Simulation summary

- Sr3Zn2Al7 (C2/m), neutral Sr vacancy (16-fold site), 36-atom cell, from the pure elements: optB88-vdW (remark: doubtful: it includes the strain energy of another functional's geometry) defect formation energy 1.9 eV
- ordered Cs0.5Na0.5C (Pbcm), C-site Si (5-fold site), 1 in 16: DFT (r2SCAN) substitution energy 1.5 eV
- ordered Ba0.75Ca0.25Te (Cmmm), Te-site I (next to 5 Ba and 1 Ca), 1 in 16: hybrid DFT (HSE06) (remark: doubtful: it includes the strain energy of another functional's geometry) substitution energy 0.7 eV
- BiIn (I4/m), neutral In-on-Bi antisite, 24-atom cell, In-rich: hybrid DFT (HSE06) (remark: doubtful: it includes the strain energy of another functional's geometry) defect formation energy 0.2 eV